Computed values

We ran HSE06 hybrid DFT on Ba2Lu2O5 in P4/mmm (at 20 GPa) and found that its cell parameter a is 4.191 Å, its lattice constant c is 7.620 Å, its D$_{calc}$ is 8.740 g cm⁻³, its ⟨d$_{NN}$⟩ is 2.219 Å and its average of the 5 shortest interatomic distances from the Lu site is 2.083 Å.